optPBE-vdW run on Mg3Sc4Cu (P4/mmm, tetragonal), neutral Mg antisite on the Sc site (13-fold site), 32-atom cell finished: density of states within about 0.4 eV of the Fermi level = 1.035 states/eV per atom
DFT-PBEsol run on Mg2Hf2Ti (I4/mmm, tetragonal), neutral vacant Hf site, 25-atom cell finished: density of states within about 0.4 eV of the Fermi level = 0.818 states/eV per atom
vdW-DF3-opt2 run on SnGe7 (R3, rhombohedral) finished: density of states within about 0.4 eV of the Fermi level = 0.250 states/eV per atom
DFT-HSE06 run on Mg2La3Au3Sn (Amm2, orthorhombic), Zn dopant on a Mg site, 1 in 8 finished: density of states within about 0.4 eV of the Fermi level = 0.514 states/eV per atom
DFT-HSE06 run on MoN (P63/mmc, hexagonal) finished: density of states within about 0.4 eV of the Fermi level = 0.299 states/eV per atom
EV93 run on Pd2P (P31m, trigonal) finished: density of states within about 0.4 eV of the Fermi level = 0.516 states/eV per atom
r2SCAN+SOC run on TaW2MoS8 (P1), neutral S vacancy (site 6 of 8), 24-atom cell (remark: doubtful: the average over energy may be far from the value at the Fermi level itself, and can even change the other way) finished: density of states within about 0.4 eV of the Fermi level = 0.133 states/eV per atom
WC run on Hf3ZrBi2P2 (P3m1, trigonal), Sb dopant on a Bi site (next to 6 Hf), 25% Sb finished: density of states within about 0.4 eV of the Fermi level = 0.327 states/eV per atom